- wurtzite ZnO (space group P63mc), Sr on Zn's site, neutral: DFT-PBEsol on-site force constant of Sr (softest direction) 10.5 eV/Å², on-site force constant of Sr (intermediate direction) 12.2 eV/Å², on-site force constant of Sr (stiffest direction) 12.2 eV/Å²